Simulation summary

Calculations on NiTiTeO6 (P4_2nm, #102) (temperature: 300) with r2SCAN+U yield a four-phonon contribution to the total scattering rate of heat-carrying phonons at 300 K (BTE, r2SCAN+U) of 2.8 % and a MFP above which phonons contribute half of κL at 300 K from the Boltzmann transport equation with r²SCAN+U of 82.0 nm. Calculations on CuCrTeO6 (Pnn2, #34) (temperature: 300) with r2SCAN+U yield a four-phonon contribution to the total scattering rate of heat-carrying phonons at 300 K (BTE, r2SCAN+U) of 3.8 % and a MFP above which phonons contribute half of κL at 300 K from the Boltzmann transport equation with r²SCAN+U of 57.3 nm.